| crystal | space group | system | theory | remark | result | experiment |
|---|---|---|---|---|---|---|
| CO3Tl2 | C2/m, No. 12 | - | r2SCAN+rVV10 and r2SCAN | - | average LO phonon energy 32 meV | - |
| inverse spinel O4SnZn2 | P4122, No. 91 | - | DFT (r2SCAN) | - | isotropic average of the static dielectric tensor 10.6; mean polar phonon frequency 68 meV; mean phonon energy 42 meV | - |
| CaSnI4 | C2/m | - | r2SCAN+rVV10 | - | √⟨u_a²⟩ of Ca at 298 K 0.168 Å; rms displacement of Ca along the b axis at 298 K 0.133 Å; u_rms,∥c(Ca, 298 K) 0.141 Å; √⟨u_a²⟩ of Sn at 298 K 0.169 Å; rms displacement of Sn along the b axis at 298 K 0.139 Å; u_rms,∥c(Sn, 298 K) 0.146 Å | - |
| AuInSe2 | P42/m, No. 84 | - | r2SCAN+rVV10 | without LO-TO splitting | highest-frequency Γ mode without LO–TO splitting 241 1/cm | - |
| rock-salt ScN | Fm-3m | - | DFT (r2SCAN) | - | gravimetric heat capacity (T = 300 K) 0.648 kJ/(kg K) | - |
| O2SScY | P4mm, No. 99 | T/K = 600 | DFT (r2SCAN) | - | median free path ℓ of the phonons that carry heat 23 nm; κ-weighted median phonon speed 3.4 km s⁻¹; median relaxation time τ of the heat carriers 6.2 ps | - |
| Mo3O10Rb2 | C2/c, No. 15 | - | hybrid DFT (HSE06) | - | optical dielectric constant 2.94; RI 1.72; optical anisotropy Δn 0.074; sub-bandgap reflectance 0.069; αel 24.9 Å³ per formula unit | - |
| Ba3C3CoN3 | P63/m, No. 176 | - | DFT (r2SCAN) | - | maximum polar-mode LO frequency ωLO 1735 1/cm | - |
| GeSbZr | P4/nmm, No. 129 | - | PBEsol+SOC | - | ρ(300 K) 21.0 μΩ·cm | - |
| Cs2GeS4 | C2/m, No. 12 | - | r2SCAN+rVV10 | - | average second-order on-site IFC of Cs atoms 28 N/m; average second-order on-site IFC of Ge atoms 274 N/m; average second-order on-site IFC of S atoms 130 N/m | - |
| SZn | P3m1, No. 156 | - | DFT (r2SCAN) | - | εs 8.5 | SZn (phase not stated): static permittivity 8.37 (single crystal) |
| Ag2CdS3SeSi | Cm, No. 8 | - | DFT (r2SCAN) | - | pressure coefficient dω/dp of the highest optical phonon 9.4 cm-1/GPa; Grueneisen coefficient of the highest-lying vibrational mode 1.12; minimum of −∂ln ωi/∂ln V over modes with ωi ≥ 50 cm-1 0.1; bulk modulus 59 GPa | - |